Task: estimate the transition-state theory on r2SCAN+rVV10 result for the reaction Ru(acac)(CO)2* + H2 → RuH(CO)2* + Hacac on amorphous Si3N4 with 4.3 NH2 and 4.3 NH per nm², carrying the product of N-H* + Ru(acac)2(CO)2 → N-Ru(acac)(CO)2* + Hacac (2.33 nm² supercell, gas pressure 10 Pa) (remark: not checked against measurements; its edge-sharing tetrahedra may be unusually reactive; one patch of a glass that a learned potential made; the precursor's own reaction is doubtful; the slab has a lower form).
Answer: Arrhenius activation energy of the surface reaction starting from the adsorbed state at 250 °C 0.93 eV, log10(ν / s⁻¹) of the reaction out of the adsorbed state at 250 °C 12.5, log10 of the first-order rate constant for reaction of the adsorbed species, in s⁻¹, at 250 °C 3.5, log10(k_−1/s⁻¹) for the reverse step at 250 °C 8.5 and decadic logarithm of the reaction probability per incident molecule at 250 °C -8.3

Q: What does r2SCAN+rVV10 give for the reaction [C4H9S]* + TiBr4 → Br* + [C4H9S]TiBr3 at a full inhibitor layer of butanethiol (bound by BuSH → C4H9S* + ½ H2; 5.7 per nm²) on clean (0001) surface of ruthenium (1.57 nm² supercell) (remark: not checked against measurements; from a constrained structure, not a true saddle; the top may be a constrained point on the way into the layer)?
A: The TS energy relative to separated reactants is 1.98 eV.

Q: What does rev-vdW-DF2//r2SCAN+rVV10 give for triisobutylaluminium adsorbed on a full inhibitor layer of (dimethylamino)trimethylsilane (bound by SiMe3(NMe2) → SiC5H14N* + ½ H2; 2.0 per nm²) on bare W(110) (1.48 nm² cell) (remark: not checked against measurements)?
A: The energy change on adsorption of the intact molecule (negative if bound) is -0.73 eV.

Task: estimate the transition-state theory on rev-vdW-DF2//r2SCAN+rVV10 result for the reaction Ru(PhEt)(Et-chd) → Ru(PhEt)* + Et-chd* (Ru(PhEt)(Et-chd) = (1-ethyl-1,4-cyclohexadiene)(ethylbenzene)ruthenium) on bare Cu(111) (1.48 nm² cell, gas at 10 Pa) (remark: this method missed its lab check on sticking probabilities; a by-product's leaving isn't counted; a higher saddle may lie on the way; its electronic state is in doubt; the path was followed in a higher electronic state; the product can fall back, so it assumes a further step that takes 1 s; the saddle covers only part of the step; the saddle may be that of another motion).
Answer: log10 of net reaction events per site per second at 150 °C, disregarding competing reactions -1.9, log10 of net reaction events per site per second at 250 °C, disregarding competing reactions -1.4, log10 of net reaction events per site per second at 350 °C, disregarding competing reactions -1.6 and log10 of net reaction events per site per second at 450 °C, disregarding competing reactions -2.9

Task: estimate the transition-state theory on r2SCAN+rVV10 result for the reaction [C6H5N]H* + Ru(EtCp)2 → [C6H5N]Ru(EtCp)* + EtCpH (Ru(EtCp)2 = bis(ethylcyclopentadienyl)ruthenium) at a full inhibitor layer of aniline (bound by aniline → C6H6N* + H*; 2.7 per nm²), less one molecule per cell, on clean amorphous Al2O3 (1.11 nm² supercell, gas pressure 10 Pa) (remark: not checked against measurements; crowded by its periodic images; one patch of a glass that a learned potential made; with estimated vibrations).
Answer: Arrhenius activation energy of the surface reaction starting from the adsorbed state at 250 °C 3.66 eV, log10(ν / s⁻¹) of the reaction out of the adsorbed state at 250 °C 13.7 and log10 of the first-order rate constant for reaction of the adsorbed species, in s⁻¹, at 250 °C -21.6

Q: What does rev-vdW-DF2//r2SCAN+rVV10 give for the reaction Ru(PhEt)(Et-chd) → RuC16H22(H)* (in which its Ru-C bond parts, with what it took from the surface in brackets; Ru(PhEt)(Et-chd) = (1-ethyl-1,4-cyclohexadiene)(ethylbenzene)ruthenium) on alpha-cristobalite SiO2(101) with 4.9 surface Si-H sites/nm² (1.63 nm² supercell) (remark: not checked against measurements)?
A: The ΔE_rxn (separated reactants → adsorbed products) is -0.36 eV.

Task: estimate the r2SCAN+rVV10 result for the reaction [C4H9S]* + TiBr4 → Br* + [C4H9S]TiBr3 at a full inhibitor layer of butanethiol (bound by BuSH → C4H9S* + ½ H2; 5.6 per nm²), less one molecule per cell, on clean TiN(100) (1.78 nm² supercell) (remark: not checked against measurements; from a constrained structure, not a true saddle; the reference layer relaxed to a lower form).
Answer: TS energy relative to separated reactants 1.33 eV and activation barrier relative to the adsorbed state 1.82 eV

Q: What does rev-vdW-DF2//r2SCAN+rVV10 give for the reaction Al(iBu)3 → Al(iBu)2* + iBu* (Al(iBu)3 = triisobutylaluminium) at a full inhibitor layer of aniline (bound by aniline → C6H6N* + ½ H2; 2.6 per nm²), less one molecule per cell, on clean (110) surface of molybdenum (1.54 nm² supercell) (remark: not checked against measurements)?
A: The TS energy relative to separated reactants is -1.14 eV, the activation barrier relative to the adsorbed state is 0.46 eV, the change in transition-state energy on inhibition, inhibited minus uninhibited, most favourable site on each surface is 1.40 eV and the ΔE_rxn (separated reactants → adsorbed products) is -1.57 eV.

Task: estimate the r2SCAN+rVV10 result for the reaction Ru(cymene)(chd·H)* + H2 → Ru(chd·H)(H2)* + cymene (with the co-reactant's H-H bond parted) on product state of O-H* + Ru(cymene)(chd) → O-Ru(cymene)(chd·H)* on amorphous HfO2 with 6.7 OH per nm² (1.19 nm² supercell) (remark: a structure isn't fully relaxed; one patch of a glass that a learned potential made).
Answer: final-state (FS) bond length of the new Ru–H bond 1.55 Å

Q: What does ωB97M-V//r2SCAN+rVV10 give for the reaction O-H* + HfCl4 → O-HfCl3* + HCl at a full inhibitor layer of (dimethylamino)trimethylsilane (bound by SiMe3(NMe2) + H* → SiC3H9* + C2H7N; 3.0 per nm²) on hydroxylated monoclinic ZrO2(-111), with 4.5 bridging OH per nm² (1.33 nm² cell) (remark: not checked against measurements; from a constrained structure, not a true saddle; the top may be a constrained point on the way into the layer)?
A: The TS energy relative to separated reactants is 0.96 eV and the change in transition-state energy on inhibition, inhibited minus uninhibited, most favourable site on each surface is 3.37 eV.

Q: What does ωB97M-V//r2SCAN+rVV10 give for the reaction C6H11* + H2O → C6H12O + H* at a full inhibitor layer of 3-hexyne (bound by hexyne + H* → C6H11*; 2.7 per nm²) on amorphous WO3 with 4.1 OH per nm² (a model of tungsten's native oxide) (1.46 nm² cell) (remark: r2SCAN+rVV10 missed its lab check on layers' densities and losses; an approximate top, which may be no true saddle; one patch of a glass that a learned potential made)?
A: The TS energy relative to separated reactants is 2.00 eV.

Q: What does r2SCAN+rVV10 give for the reaction Ru(tmm)(CO)3 → Ru(tmm)(CO)2* + CO* (Ru(tmm)(CO)3 = tricarbonyl(trimethylenemethane)ruthenium) at a full inhibitor layer of 3-hexyne (bound by hexyne → C6H9* + ½ H2; 3.0 per nm²), less one molecule per cell, on clean (111) surface of platinum (1.67 nm² supercell) (remark: not checked against measurements; the top may be a constrained point on the way into the layer)?
A: The TS energy relative to separated reactants is -0.37 eV and the change in transition-state energy on inhibition, inhibited minus uninhibited, most favourable site on each surface is 3.33 eV.

Q: What does r2SCAN+rVV10 give for the reaction Mo(CO)6 → MoC6O6(NH2)* (in which the surface's Si-N bond parts, with what it took from the surface in brackets) on Si(100)(2×1) saturated with one NH2/H pair per dimer (all NH2 on one side of the row) (1.18 nm² supercell) (remark: this method missed its lab check on barriers)?
A: The activation barrier relative to the adsorbed state is 1.19 eV and the TS energy relative to separated reactants is 0.69 eV.

Q: What does transition-state theory on HSE06-D3(BJ)//r2SCAN+rVV10 give for the reaction O-H* + Ru(tmm)(CO)3 → O-Ru(CO)3(tmm·H)* (Ru(tmm)(CO)3 = tricarbonyl(trimethylenemethane)ruthenium) at a full inhibitor layer of (dimethylamino)trimethylsilane (bound by SiMe3(NMe2) + H* → SiC3H9* + C2H7N; 2.8 per nm²) on native cobalt oxide, modelled as wurtzite CoO(0001) with 5.7 bridging OH/nm² (1.40 nm² supercell, gas pressure 10 Pa) (remark: not checked against measurements; from a constrained structure, not a true saddle; the final products' energy is unknown; with estimated vibrations)?
A: The log10 of net reaction events per site per second at 150 °C, disregarding competing reactions is -55.1, the log10 of net reaction events per site per second at 250 °C, disregarding competing reactions is -44.7 and the log10 of net reaction events per site per second at 350 °C, disregarding competing reactions is -37.6.